First-principles data

initial complex of Si(CH3)3(OCH3) with Al(CH3)3 on the gas-phase ligand-exchange pathway to Si(CH3)4 + Al(CH3O)(CH3)2, singlet state by ωB97X-D3(BJ) → separation of the aluminum and oxygen atoms between which the reaction forms a bond 2.01 Å, Mayer bond order for the aluminum–oxygen bond established in the course of the reaction 0.39
reactant complex of the gas-phase ligand exchange Al(CH3CH(CH3)O)(CH3)2 + In(CH3)3 → Al(CH3)3 + In(CH3CH(CH3)O)(CH3)2, singlet state by ωB97X-D3(BJ) → d(Al–O) for the bond broken by the reaction 1.73 Å, Mayer bond index of the Al-O bond that the reaction cleaves 1.07, d(In–C) for the bond broken by the reaction 2.39 Å, Mayer bond index of the In-C bond that the reaction cleaves 0.42, separation of the aluminum and carbon atoms between which the reaction forms a bond 2.11 Å, Mayer bond order for the aluminum–carbon bond established in the course of the reaction 0.69
the first transition state in the aqueous cleavage of the Al-O bond of AlCl2(H2O)-OAl(OH)2(H2O) (a cluster model of Al2O3) by HF, 3 further explicit waters, etchant at 1 mol/L, a path on which the metal first binds the new group; at this point: Al-F forms by B3LYP-D4/C-PCM → internuclear distance of the scissile Al–O bond to the leaving group 1.798 Å, unsigned wavenumber of the imaginary mode 128 cm-1, d(Al–F) of the forming bond 2.578 Å, angle between the forming bond and the leaving-group bond 78 deg